Simulation summary

Formula & System & Functional & Remark & Result \\
\hline
amorphous In-Zn-O with In:Zn = 1:3 & O atom (bonded to 1 In and 3 Zn; 3.68 Å from the defect) at interstitial H (charge +1; as a hydroxyl; nearest metals Zn at 2.3 Å, Zn at 2.5 Å, In at 2.6 Å, In at 2.9 Å and Zn at 2.9 Å) & r2SCAN & such values missed their lab check; a learned potential made the glass; includes a lasting rearrangement of the glass & quadrupole coupling C_Q of ¹⁷O 3.52 MHz; field-gradient asymmetry η 0.81 \\
11.6 HF nm⁻² on initially bare hexagonal La$_{2}$O$_{3}$(0001) & lateral cell area of 1.20 nm² & r²SCAN+rVV10 & a rebuilt layer, which a real surface needn't reach; from a provisional projection & mean ICOHP of the intact back bonds to O before the modification (surface La bonded to 3 F of the added atoms) -3.49 eV; mean ICOHP of the intact back bonds to O after the modification (surface La bonded to 3 F of the added atoms) -3.43 eV \\